Computed values

Compound, Symmetry, Method, Remark, Magnetic moment per atom [μ_B/atom]
La₂NiAl₆Si₄, R-3m, DFT-r2SCAN, -, 0.00
LaB₆, Pm-3m, r2SCAN+rVV10, -, 0.00
IrSbS, Pca21, DFT-HSE06, -, 0.00
ZrNi4In, F-43m, DFT-PBEsol, -, 0.00
CuMgVO₄, Cmcm, DFT-r2SCAN, -, 0.00
Hf₇VO₁₆, Fm-3m, DFT-r2SCAN, the magnetic order is undecided, 0.04
Ba₆Rh, Pnma, DFT-r2SCAN, -, 0.00
rock-salt LiBr, -, DFT-r2SCAN, -, 0.00
Ba2LaBiO6, P21/c, DFT-HSE06, -, 0.00
Ti₂WGa, Fm-3m, DFT-r2SCAN, -, 0.00
Mg₈Cd₈O₁₅Se, P1, r2SCANh, -, 0.00
Ba8La15WO32, R-3m, DFT-HSE06, the magnetic order is undecided, 0.05
YV₆Sn₆, P6/mmm, DFT-r2SCAN, -, 0.00
Ho(TeO₃)Cl, Pnma, r2SCAN+rVV10, 4f moments left out, 0.00
Pd₅Ge₂, P4/mmm, DFT-r2SCAN, -, 0.00
Sc₂GeN, P6₃/mmc, DFT-PBEsol, -, 0.00
Pd₄Cu₃Ge, I4/mmm, DFT-r2SCAN, -, 0.00
Ti₄ZnIn₃, P4/mmm, DFT-r2SCAN, -, 0.00
La₂IrGa, P2₁/m, DFT-r2SCAN, -, 0.00
LaHf2F11, Ibam, DFT-r2SCAN, -, 0.00
K₂HfO₃, P6₃/mcm, DFT-r2SCAN, -, 0.00
Na₇Sr₈Mn₈PdH₄₈, P1, DFT-HSE06, the magnetic order is undecided, 0.07
Hg₂Nb₂O₇, Fd-3m, DFT-r2SCAN, -, 0.00
HfNb₂C₃, P-3m1, r2SCAN+rVV10, -, 0.00
RhPb2, I4/mcm, DFT-r2SCAN, -, 0.00
pinchite (Hg₅O₄Cl₂), -, DFT-r2SCAN, -, 0.00
Y₅Se₆, C2/m, DFT-r2SCAN, -, 0.00
Cr₃TiTe₈, R-3m, r2SCAN+rVV10, -, 0.64
Tb₂Tl, Pmmn, DFT-r2SCAN, 4f moments left out; the magnetic order is undecided, 0.30
Sc₅Al, Cmmm, DFT-r2SCAN, -, 0.00
KCu₂NbSe₄, Ama2, DFT-r2SCAN, -, 0.00
Ca₂Ni₂₁B₆, Fm-3m, DFT-r2SCAN, the magnetic order is undecided, 0.00